{"formula": "gadolinium aluminum garnet (GdAG)", "xc": "r²SCAN shifted to the HSE06 gap", "refractive index in the long-wavelength limit": 1.83, "electronic dielectric constant": 3.36, "index of refraction at 589 nm": 1.85, "Abbe no.": 60, "E_onset (direct absorption, α = 1/μm) [eV]": 6.26, "theoretical onset–gap separation (E_onset − E_gap) [eV]": 0.27}
{"formula": "TlAgCoCl4", "sg": "I-4", "xc": "r²SCAN+U+rVV10 shifted to the HSE06 gap", "refractive index in the long-wavelength limit": 1.84, "electronic dielectric constant": 3.37, "index of refraction at 589 nm": 1.88, "Δn (long-wavelength limit)": 0.099, "Δn at 589 nm": 0.110, "Abbe no.": 26}